Calculations on a surface Ru atom (bonded to O and 9 Ru, and to S of the adsorbate; 1.1 Å below the adsorbate-free surface's top heavy atom) beside intact adsorbed COS on O-precovered Ru(0001) (0.25 ML, hcp sites, 2×2) (surface coverage 0.99 nm⁻²) with r2SCAN ΔSCF on r2SCAN+rVV10 geometries (remark: its lab check passed, but had no case like this; partly dissociated, with a bond stretched by over 18%; at best metastable, as a reacted form is lower) yield a core-level Ru 3d5/2 binding energy (from the Fermi level, calibrated to one measured line) of 280.16 eV, a core-level Ru 3d5/2 binding-energy shift (relative to the substrate's own line) of 0.16 eV, an initial-state part of the Ru 3d5/2 shift (relative to the substrate's own line) of 0.17 eV and a final-state (screening) part of the Ru 3d5/2 shift (relative to the substrate's own line) of -0.01 eV. With r2SCAN ΔSCF on r2SCAN+rVV10 geometries, we obtain for a surface Ru atom (bonded to 6 Al and 4 Ru, and to Cl and Al of the adsorbate; 0.1 Å above the adsorbate-free surface's top heavy atom) beside reacted AlMeCl2 (split into CH3AlCl (on Ru) and Cl (on Al and Ru)) on bare RuAl(110) (coverage 1.00 per nm²) (remark: its lab check passed, but had no case like this; its calibration, in a metal, may not carry over; other products may be lower) a core-level Ru 3d5/2 binding energy (from the Fermi level, calibrated to one measured line) of 278.81 eV.